{"compound": "gaseous SiCl3(NH2)⁺", "system": "doublet, cation of: aminotrichlorosilane", "method": "ωB97X-D3(BJ)", "widest angle at silicon between Si–Cl and Si–N bonds [deg]": 105}